{"formula": "BaAgInP2", "sg": "C2/m, monoclinic", "xc": "r2SCAN+rVV10", "computed bandgap energy [eV]": 0.31}
{"formula": "Pd13Cu2", "sg": "P-1, triclinic", "xc": "DFT-r2SCAN", "B0 [GPa]": 181}
{"formula": "Cs2I3O8(IO3)", "sg": "P63", "xc": "DFT-r2SCAN", "enthalpy of formation [eV atom⁻¹]": -0.71}
{"formula": "WPt5", "sg": "P-62m, hexagonal", "xc": "DFT-r2SCAN", "interband ε2 at 3 eV": 22, "interband ε2 at 5 eV": 9.1}
{"formula": "Ra2AlH7", "sg": "C2/c", "xc": "DFT-r2SCAN", "enthalpy of formation [eV atom⁻¹]": -0.48}
{"formula": "Zr5Mn4Au", "sg": "P4/mmm, tetragonal", "xc": "r2SCAN + spin-orbit coupling", "orbital moment per Au atom (M ∥ c) [μ_B]": 0.005, "m_orb(Au) for M ∥ a [μ_B]": 0.011}
{"formula": "LaGe", "sg": "Pnma", "xc": "DFT-r2SCAN", "largest spin magnetic moment in an atom-centered sphere [μ_B]": 0.07}
{"formula": "Ba2Hf3Se8", "sg": "C2/m", "xc": "DFT-HSE06", "computed smallest direct gap [eV]": 2.07, "computed band gap with SOC [eV]": 1.94, "computed smallest direct gap including spin–orbit coupling (SOC) [eV]": 1.96}
{"formula": "BaEr2Te4", "sg": "Pnma", "xc": "r2SCAN+rVV10", "B/G": 1.89, "longitudinal wave velocity [km s⁻¹]": 3.41, "transverse sound velocity [km s⁻¹]": 1.90, "Debye velocity [km s⁻¹]": 2.11, "Debye temp. [K]": 193, "amorphous limit of the lattice thermal conductivity [W/mK]": 0.38}
{"formula": "LuCoGa5", "sg": "P4/mmm, tetragonal", "xc": "DFT-r2SCAN", "mean imaginary dielectric constant ε₂ due to interband transitions at wavelengths of 800 to 2500 nm": 28}
{"formula": "YMgPt2Ge2", "sg": "P-3m1, trigonal", "xc": "DFT-r2SCAN", "intensity reflection coefficient at 450 nm [%]": 36, "intensity reflection coefficient at 550 nm [%]": 41, "intensity reflection coefficient at 633 nm [%]": 52, "intensity reflection coefficient at 650 nm [%]": 55}
{"formula": "YbNi4Au", "sg": "F-43m, cubic", "xc": "DFT-r2SCAN", "interband ε2 at 0.5 eV": 67, "interband ε2 at 0.75 eV": 47, "interband ε2 at 1 eV": 54, "interband ε2 at 1.25 eV": 40, "interband ε2 at 1.5 eV": 35, "interband ε2 at 2 eV": 22}
{"formula": "C20H8O6", "sg": "I4_1md, tetragonal", "xc": "r2SCAN+rVV10 shifted to the HSE06 gap", "static index of refraction (electronic only)": 1.93, "ion-clamped dielectric constant": 3.72, "real refractive index (589 nm)": 2.06, "static electronic birefringence": 0.387, "optical birefringence at 589 nm": 0.487, "threshold energy for direct absorption of 1 per micrometer [eV]": 2.71}
{"formula": "Na2USe4", "sg": "Cmmm", "xc": "r2SCAN+rVV10", "computed smallest direct gap including spin–orbit coupling (SOC) [eV]": 0.45}
{"formula": "K2HgBrCl3", "sg": "R-3m, rhombohedral", "xc": "r2SCAN+rVV10", "3p orbital population per Cl atom (occupied states)": 5.7, "band center ε_3p − E_VBM of occupied Cl states [eV]": -1.05}
{"formula": "Y4NiIn", "sg": "F-43m, cubic", "xc": "DFT-r2SCAN", "interband ε2 at 3 eV": 11, "interband ε2 at 5 eV": 6.5}
{"formula": "Pb2MnV2O8(OH)", "sg": "P21/m", "xc": "r2SCAN+U", "elastic modulus c46 [GPa]": 3.1}
{"formula": "Ni6Sb2P", "sg": "P-62m, hexagonal", "xc": "DFT-r2SCAN", "enthalpy of formation [eV atom⁻¹]": -0.20}
{"formula": "BaCeAgSeS2", "sg": "Cmcm, orthorhombic", "xc": "r2SCAN+rVV10", "4d orbital population per Ag atom (occupied states)": 9.7, "band center ε_4d − E_VBM of occupied Ag states [eV]": -4.97, "5p orbital population per Ba atom (occupied states)": 6.0, "band center ε_5p − E_VBM of occupied Ba states [eV]": -13.82, "5d orbital population per Ce atom (occupied states)": 1.8, "4f orbital population per Ce atom (occupied states)": 1.3}
{"formula": "TaMoIr6", "sg": "P-6m2, hexagonal", "xc": "DFT-r2SCAN", "density of electronic states at εF [per eV per atom]": 0.44}
{"formula": "NaNp2Cl8", "sg": "C2/m", "xc": "r2SCAN+U", "VBM offset between the two spin channels [eV]": 1.58, "E_CBM(opposite spin) − E_CBM [eV]": 2.41}
{"formula": "Ti2RhIr5", "sg": "Amm2, orthorhombic", "xc": "DFT-r2SCAN", "interband ε2 at 0.5 eV": 83, "interband ε2 at 0.75 eV": 49, "interband ε2 at 1 eV": 29, "interband ε2 at 1.25 eV": 26, "interband ε2 at 1.5 eV": 32, "interband ε2 at 2 eV": 34}
{"formula": "Ga2AlVO6", "sg": "C2/c, monoclinic", "xc": "r2SCAN+U", "elastic modulus c46 [GPa]": 17.4}
{"formula": "Tl3Cr2PaS6", "sg": "C2/m", "xc": "DFT-r2SCAN", "maximum ρλ over the transport axes [×10⁻¹⁶ Ω m²]": 620}